## cubic PbHfO$_3$ (space group #221), at 5 GPa
PBE results
G$_{VRH}$: 96.33 GPa
polycrystalline Young's modulus (Hill): 246.6 GPa
elastic stiffness c11: 353.0 GPa
elastic stiffness c12: 103.3 GPa
elastic stiffness c44: 80.91 GPa

## NaLiTa$_2$O$_6$ (space group #146)
optB88-vdW results
remark: doubtful
m$_e$*: 0.84 m_e

## HfZr$_3$O$_8$ (space group #38)
r2SCAN results
m$_e$*: 0.87 m_e

## FeSiAs (space group F-43m)
MACE-MPA-0 (machine-learned potential) results
G$_{VRH}$: 8.66 GPa
polycrystalline Young's modulus (Hill): 25.31 GPa
elastic stiffness c11: 129.7 GPa
elastic stiffness c12: 100.1 GPa
elastic stiffness c44: 5.95 GPa
ν$_{VRH}$: 0.462

## GeTe (space group #216)
HSEsol results
calculated band gap: 0.00 eV
measured: GeTe (R3m): optical gap 0.5 eV

## Zn$_2$Si$_2$C$_3$ (space group #160)
PBE results
volume: 11.5 A^3/atom

## CsTlCl$_3$ (space group #225), -3% biaxial strain in the (001) plane, other dimensions held
rev-vdW-DF2 results
calculated minimum direct band gap: 1.317 eV

## Cd5MgS6 (space group Cm)
PBE results
volume: 25.6 A^3/atom